Relaxed structures from a DFT study of the gas-phase abstraction Al(CH3CH(CH3)O)(CH3)2 + NH2 → Al(CH3CH(CH3)O)(CH2)(CH3) + NH3

They can include metastable forms and fragments. Learned potentials proposed many of the starting structures.

The products' complex (1 Al, 5 C, 15 H, 1 N and 1 O atoms, doublet), relaxed in ωB97X-D3(BJ):
23
pbc="F F F"
Al -0.395 0.356 0.904
C -0.558 2.314 0.981
H -1.224 2.649 1.798
H 0.415 2.818 1.121
H -0.988 2.718 0.047
C -2.056 -0.673 0.87
H -2.125 -1.755 0.673
H -0.016 -0.806 3.232
H -3.058 -0.238 1.003
C 0.437 0.523 -2.143
H -0.653 0.515 -1.965
H 0.6 0.376 -3.223
H 0.825 1.515 -1.864
C 1.117 -0.572 -1.319
H 2.201 -0.548 -1.551
C 0.586 -1.958 -1.682
H -0.499 -2.011 -1.493
H 0.765 -2.193 -2.745
H 1.079 -2.727 -1.068
O 0.971 -0.335 0.061
N 0.499 -0.118 2.693
H 0.699 0.68 3.288
H 1.378 -0.53 2.383

The reactants' complex (1 Al, 5 C, 15 H, 1 N and 1 O atoms, doublet), relaxed in ωB97X-D3(BJ):
23
pbc="F F F"
Al 0.574 1.125 -0.139
C 2.327 -0.097 1.129
H 2.891 0.754 1.52
H 1.65 -0.626 1.805
H 2.706 -0.626 0.251
C 1.818 2.055 -1.318
H 1.267 2.643 -2.072
H 2.466 2.756 -0.766
H 2.467 1.352 -1.864
C -2.537 -0.608 -0.444
H -2.669 0.461 -0.214
H -2.654 -0.742 -1.532
H -3.333 -1.175 0.067
C -1.152 -1.082 -0.01
H -1.068 -0.936 1.089
C -0.933 -2.563 -0.304
H 0.071 -2.876 0.022
H -1.68 -3.189 0.212
H -1.011 -2.744 -1.388
O -0.155 -0.33 -0.67
N -0.194 1.97 1.236
H 0.11 2.86 1.6
H -0.958 1.617 1.79
